Computed values

Formula	System	Functional	Remark	Result
an O vacancy with added 2 H near the interface of amorphous SiO2 on amorphous InGaZnO4 (model 2)	1.3 Å into the amorphous InGaZnO4 from interface 2	HISS	one site in one model; one charge is only metastable; the passivant doesn't stay bonded at the defect; the same calculation in HSE06 missed its lab check	Fermi level above the amorphous InGaZnO4 VBM at which charge states +2 and +1 have equal formation energy 5.40 eV
missing O atom with H added, near the boundary of amorphous Al2O3 on amorphous InGaZnO4	1.5 Å into the amorphous InGaZnO4 from interface 1	DFT-r2SCAN	one site in one model; one charge is only metastable; the glass itself may hold the carrier; the passivant doesn't stay bonded at the defect; a nearby site is lower; a lower state of another sort isn't counted; the same calculation in HSE06 missed its lab check	Fermi level above the amorphous InGaZnO4 VBM at which charge states +3 and +1 have equal formation energy 1.71 eV